| compound | space group | system | method | highest spin moment of any atom [Bohr magnetons] |
|---|---|---|---|---|
| monoclinic CrCuSrS3 | P21/m | FM configuration | r2SCAN meta-GGA | 2.775 |